{"formula": "Sn substituting for Ru at the Σ3 (112)[1-10] symmetric tilt grain boundary in CsCl-type RuAl", "case": "2.29 solute atoms per nm²", "xc": "r2SCAN + Landauer transport", "remark": "this method missed its lab check on pure metals' clean boundaries; may not be converged", "added area-specific resistance vs. the undoped boundary [fΩ m²]": 0.588, "AR [fΩ m²]": 1.24, "1 − T̄ (T̄ = mean electron transmission probability) [%]": 63.0, "G/A (Landauer) [×10¹⁵ S/m²]": 0.5065}
{"formula": "P at the Σ9 (221)[1-10] symmetric tilt boundary in body-centred cubic Mo", "case": "replacing Mo, 3.36 solute atoms per nm²", "xc": "PBEsol + Landauer transport", "remark": "the same calculation in r2SCAN missed its lab check on pure metals' clean boundaries; may not be converged", "added area-specific resistance vs. the undoped boundary [fΩ m²]": 0.147, "AR [fΩ m²]": 0.993, "1 − T̄ (T̄ = mean electron transmission probability) [%]": 55.1, "G/A (Landauer) [×10¹⁵ S/m²]": 0.5553}
{"formula": "H at the Σ13 (431)[-111] symmetric tilt grain boundary in fcc Cu", "case": "interstitial, 1.02 solute atoms per nm²", "xc": "PBEsol + Landauer transport", "remark": "the same calculation in r2SCAN missed its lab check on pure metals' clean boundaries; may not be converged", "added area-specific resistance vs. the undoped boundary [fΩ m²]": 0.022, "AR [fΩ m²]": 0.163, "1 − T̄ (T̄ = mean electron transmission probability) [%]": 15.8, "G/A (Landauer) [×10¹⁵ S/m²]": 0.9743}
{"formula": "F at the symmetric (11-21)[1-100] tilt GB in Ru (hcp)", "case": "replacing Ru, 2.39 solute atoms per nm²", "xc": "PBEsol + Landauer transport", "remark": "the same calculation in r2SCAN missed its lab check on pure metals' clean boundaries; the solute changed the boundary's structure", "added area-specific resistance vs. the undoped boundary [fΩ m²]": 0.217, "AR [fΩ m²]": 0.615, "1 − T̄ (T̄ = mean electron transmission probability) [%]": 49.0, "G/A (Landauer) [×10¹⁵ S/m²]": 0.7963}
{"formula": "F at the Σ11 (113)[1-10] STGB of Ir (fcc)", "case": "replacing Ir, 8.16 solute atoms per nm²", "xc": "LAK + Landauer transport", "remark": "the same calculation in r2SCAN missed its lab check on pure metals' clean boundaries; the solute changed the boundary's structure", "added area-specific resistance vs. the undoped boundary [fΩ m²]": 0.669, "AR [fΩ m²]": 0.969, "1 − T̄ (T̄ = mean electron transmission probability) [%]": 66.0, "G/A (Landauer) [×10¹⁵ S/m²]": 0.6806}
{"formula": "Si at the Σ11 (113)[1-10] STGB of Rh (fcc)", "case": "replacing Rh, 1.19 solute atoms per nm²", "xc": "LAK + Landauer transport", "remark": "the same calculation in r2SCAN missed its lab check on pure metals' clean boundaries; may not be converged", "added area-specific resistance vs. the undoped boundary [fΩ m²]": 0.056, "AR [fΩ m²]": 0.242, "1 − T̄ (T̄ = mean electron transmission probability) [%]": 36.5, "G/A (Landauer) [×10¹⁵ S/m²]": 1.510}